DFT results

Task: estimate the r2SCAN+rVV10 result for non-crystalline (La2O3)0.397(Nb2O5)0.19(ZrO2)0.333(HfO2)0.079 (remark: a learned potential made the glass).
Answer: density 5.918 g/cm³, Young's modulus 89.1 GPa, mean coordination of the cations 6.61, mean bond length 2.302 Å and formation energy -3.55 eV/atom